| compound | symmetry | case | method | remark | γ<sub>surf</sub> [J/m^2] |
|---|---|---|---|---|---|
| Ni<sub>4</sub>Pd<sub>4</sub>Pt | I4/mmm, no. 139 | (110) slab, 11.3 Å thick layer | r²SCAN | doubtful: it includes the strain energy of another functional's geometry | 1.74 |
| GaIn<sub>2</sub>Te<sub>3</sub> | C2/m, no. 12 | (100) slab, 19.2 Å thick layer | PBEsol | - | 0.34 |
| Co3Zn | R-3m | (10-10) surface, 4.3 Å film | HSE06 | doubtful: it includes the strain energy of another functional's geometry | 1.69 |
| SnRh<sub>2</sub>Ti | I4/mmm, no. 139 | (100) slab, 8.2 Å thick layer | PET-MAD-S 1.6 (machine-learned potential) | - | 1.84 |
| Ba<sub>4</sub>GeBr<sub>4</sub> | C2/m, no. 12 | (110) slab, 13.5 Å thick layer | rev-vdW-DF2 | doubtful: it includes the strain energy of another functional's geometry | 0.48 |
| fluorite-type radium difluoride | - | (110) slab, 9.0 Å thick layer | r²SCAN | - | 0.44 |
| Al<sub>4</sub>Cr | I4/m, no. 87 | (100) slab, 9.7 Å thick layer | PBEsol | - | 1.79 |
| Pt<sub>4</sub>Rh | I4/m, no. 87 | (110) slab, 4.4 Å thick layer | PBEsol | - | 2.51 |
| MgAg3ZnGa | P21/m | (100) surface, 14.8 Å film | PET-OMAD-S (machine-learned potential) | - | 0.97 |
| Cu<sub>6</sub>Sr<sub>2</sub>As<sub>5</sub> | I4/mmm, no. 139 | (101) slab, 8.2 Å thick layer | r2SCAN+rVV10+SOC | doubtful: it includes the strain energy of another functional's geometry | 0.89 |
| Ag<sub>2</sub>GeS<sub>2</sub>Se | Cmc2<sub>1</sub>, no. 36 | (100) slab, 11.8 Å thick layer | PET-OMat-S (machine-learned potential) | - | 0.10 |
| anatase hafnium dioxide | - | (110) slab, 8.4 Å thick layer | PET-MAD-S 1.6 (machine-learned potential) | - | 1.86 |
| In<sub>4</sub>AuRh | P4/mmm, no. 123 | (101) slab, 14.8 Å thick layer | r2SCAN+SOC | doubtful: it includes the strain energy of another functional's geometry | 0.83 |
| BiCu<sub>3</sub>S<sub>4</sub> | Pmn2<sub>1</sub>, no. 31 | (010) slab, 13.0 Å thick layer | r²SCAN | - | 0.29 |
| PbTe2 | Pnnm | (100) surface, 9.2 Å film | BEEF-vdW | doubtful: it includes the strain energy of another functional's geometry | 0.33 |
| Ba3GeO | Pnma | (100) surface, 11.3 Å film | MACE-MPA-0 (machine-learned potential) | - | 0.31 |
| MoBa<sub>3</sub>O<sub>6</sub> | C2/m, no. 12 | (010) slab, 6.0 Å thick layer | PBEsol | - | 0.53 |
| Zr<sub>5</sub>Mg<sub>4</sub> | I4/mmm, no. 139 | (100) slab, 9.4 Å thick layer | HSE12s | doubtful: it includes the strain energy of another functional's geometry | 1.54 |
| Hf2Zr3N5 | I4/mmm | (110) surface, 9.1 Å film | r²SCAN | - | 1.67 |
| europium dicarbide (EuC<sub>2</sub>) | I4/mmm, no. 139 | (100) slab, 9.5 Å thick layer | HISS | doubtful: it includes the strain energy of another functional's geometry | 0.92 |
| CoMoVTi | F-43m, no. 216 | (110) slab, 10.5 Å thick layer | r²SCAN | - | 2.77 |
| ScTi2Ga4 | I4/mmm | (101) surface, 16.6 Å film | PBEsol | - | 1.62 |
| BiMoTi<sub>4</sub> | C2/m, no. 12 | (110) slab, 12.9 Å thick layer | PBEsol | - | 1.74 |
| Al<sub>2</sub>Fe<sub>8</sub>Si | C2/m, no. 12 | (100) slab, 5.0 Å thick layer | HISS | doubtful: it includes the strain energy of another functional's geometry | 1.52 |